Simulation summary

## InGaZnO4 with an amorphous structure, Zn atom (bonded to 5 O at 1.94 to 2.29 Å), quenched, defect-free, sample ID 5
LAK on r²SCAN geometries results
remark: such values missed their lab check; a learned potential made the glass
zinc-67 quadrupolar coupling C_Q: 23.0 MHz